r2SCAN+rVV10 gives SiF2 adsorbed on bare Mo(110) (coverage 0.89 per nm², intact) a q_ads (Bader, net) of -0.49 e and a change in work function on adsorption (ΔΦ) of 0.34 eV.

rev-vdW-DF2 gives SiH(CH3)2/Ni(111) a total net Bader charge summed over the adsorbate atoms of 0.29 e, a work function change upon adsorption at one adsorbate per 0.85 nm² of -0.71 eV and an ω_max of the adsorbate (harmonic) of 3002 cm⁻¹.

rev-vdW-DF2 predicts that the cyclo-C(CH2CH3)CH2CH2CH2CH2 adsorption structure on NiAl(110) with Al/Ni surface termination has a total net Bader charge summed over the adsorbate atoms of -0.63 e, a work function change upon adsorption at one adsorbate per 0.94 nm² of -0.37 eV and an ω_max of the adsorbate (harmonic) of 2998 cm⁻¹.

r2SCAN+rVV10 gives AlMe3 adsorbed on bare tetragonal SrTiO3(001), TiO2-ended (coverage 0.83 per nm², intact) (remark: the real surface's reconstruction is left out; at best metastable, as a reacted form is lower in r2SCAN+rVV10) a q_ads (Bader, net) of 0.23 e and a vacuum-level change caused by the adsorbate of 0.00 eV.

rev-vdW-DF2 predicts that Al(iPr-amd)(CH3) adsorbed on Co(0001) (iPr-amd: N,N'-diisopropylacetamidinate) has a total net Bader charge summed over the adsorbate atoms of 0.60 e, a work function change upon adsorption at one adsorbate per 1.33 nm² of -1.20 eV and an ω_max of the adsorbate (harmonic) of 3035 cm⁻¹.

rev-vdW-DF2 predicts that CH3C(CH)CC(CH)CH3/Ru(10-11) has a total net Bader charge summed over the adsorbate atoms of -0.99 e, a work function change upon adsorption at one adsorbate per 0.93 nm² of -0.97 eV and an ω_max of the adsorbate (harmonic) of 3041 cm⁻¹.

r2SCAN+rVV10 predicts that atomic H adsorbed on fluorinated monoclinic HfO2(-111), with 18.3 F per nm² (coverage 0.76 per nm²) (remark: the surface is metastable, as it has a lower form; a bond of the surface opens) has a q_ads (Bader, net) of 0.76 e, a vacuum-level change caused by the adsorbate of -0.21 eV and an absolute value of the Hirshfeld magnetic moment on the adsorbate of 0.00 μB.

rev-vdW-DF2 predicts that Ti(NH)I2 on N/Ti-terminated TiN(100) has a total net Bader charge summed over the adsorbate atoms of -0.45 e, a work function change upon adsorption at one adsorbate per 1.07 nm² of 0.75 eV and an ω_max of the adsorbate (harmonic) of 3415 cm⁻¹.

r2SCAN+rVV10 gives Si(OEt)4 adsorbed on bare W(110) (coverage 0.88 per nm², intact) (remark: partly dissociated, with a bond stretched by over 18%; at best metastable, as a reacted form is lower in r2SCAN+rVV10) a q_ads (Bader, net) of -0.99 e and a change in work function on adsorption (ΔΦ) of -1.62 eV.

r2SCAN+rVV10 gives Sn(NMe2)4 adsorbed on Ge(100)-(2×1), with one Cl on each dimer atom (coverage 0.78 per nm², intact) (remark: the gap nearly closes, so it's sensitive to the cell and method; at best metastable, as a reacted form is lower in r2SCAN+rVV10) a q_ads (Bader, net) of 0.12 e and a vacuum-level change caused by the adsorbate of -0.46 eV.

rev-vdW-DF2 gives tmm adsorbed on Ru/Si-terminated CsCl-type RuSi(110) (tmm: trimethylenemethane) a total net Bader charge summed over the adsorbate atoms of -0.76 e, a work function change upon adsorption at one adsorbate per 0.97 nm² of -0.61 eV and an ω_max of the adsorbate (harmonic) of 3083 cm⁻¹.

rev-vdW-DF2 gives cyclo-C(CF3)CHC(CF3)OSiHO adsorbed on Ir(211) a total net Bader charge summed over the adsorbate atoms of 0.10 e, a work function change upon adsorption at one adsorbate per 1.82 nm² of 0.21 eV and an ω_max of the adsorbate (harmonic) of 3089 cm⁻¹.

rev-vdW-DF2 predicts that AlH(N(CH3)2) adsorbed on Al-terminated γ-TiAl(110) has a total net Bader charge summed over the adsorbate atoms of -0.52 e, a work function change upon adsorption at one adsorbate per 1.37 nm² of -0.21 eV and an ω_max of the adsorbate (harmonic) of 2984 cm⁻¹.

rev-vdW-DF2 predicts that Al(CH3)2 adsorbed on Al-terminated θ-CuAl2(001) precovered with 15.7 Al per nm² (1.46 nm² cell) has a total net Bader charge summed over the adsorbate atoms of 0.30 e, a ΔΦ_ads of 0.05 eV and an ω_max of the adsorbate (harmonic) of 2999 cm⁻¹.

r2SCAN+rVV10 gives SiHCl3/a-Si3N4 (4.3 NH2 nm⁻², 4.3 NH nm⁻²) (coverage 0.86 per nm², intact) (remark: one small patch, and a learned potential made the glass; the surface is metastable, as it has a lower form) a q_ads (Bader, net) of -0.05 e and a vacuum-level change caused by the adsorbate of 1.10 eV.

r2SCAN+rVV10 gives NO adsorbed on α-cristobalite SiO2(101) with 2.4 OSiMe3 and 2.4 OH per nm² (coverage 0.61 per nm², intact) (remark: one of several forms of this termination; at best metastable, as a reacted form is lower in r2SCAN+rVV10) a q_ads (Bader, net) of 0.00 e, a vacuum-level change caused by the adsorbate of 0.00 eV and an absolute value of the Hirshfeld magnetic moment on the adsorbate of 0.96 μB.